Computed values

At the PET-OMat-S (machine-learned potential) level, W2MoO9 in Cmmm (-3% biaxial strain in the (001) plane) shows an E_strained − E_unstrained of 39.60 meV atom⁻¹ and an average in-plane stress (σ_xx + σ_yy)/2 (tensile > 0) of -14.43 GPa. At the optB88-vdW level, γ-triphosphorus pentanitride (ε_[001] = -3.6%, uniaxial) shows an E_strained − E_unstrained of 7.544 meV atom⁻¹ and a σ_uniaxial (tensile > 0) of -7.413 GPa.